When Li8ZrO6 (R-3) is calculated with GGA-PBE, the volume is 9.1 Å³ per atom.